First-principles data

Q: What does DFT-HSE06 give for Sr2YNbO6 (C2/m, monoclinic)?
A: The average distance from the Y site to its 6 nearest neighbors is 2.232 angstrom.

Q: What does DFT-HSE06 give for YIn4GaN6 (C2/m, monoclinic)?
A: The average distance from the Y site to its 6 nearest neighbors is 2.348 angstrom.

Task: estimate the DFT-HSE06 result for Y4GaN5 (C2/m, monoclinic).
Answer: average distance from the Y site to its 6 nearest neighbors 2.404 angstrom